Simulation summary

rev-vdW-DF2 predicts that the reaction Rh(acac)(cod)* → Rh(cod)* + acac* on Rh(211) precovered with 1.1 acac per nm² (1.78 nm² cell, acac: acetylacetonate, cod: 1,5-cyclooctadiene) (remark: the barrier may be far too high, as the path may not begin at the reactant's lowest pose) has a Rh-O distance in the transition state (breaking bond) of 2.94 Å, a magnitude of the transition state's imaginary frequency (rigid slab) of 37 cm-1, a net Bader charge on the adsorbate in the transition state of -0.31 e and a zero-point correction to the forward barrier of 0.04 eV.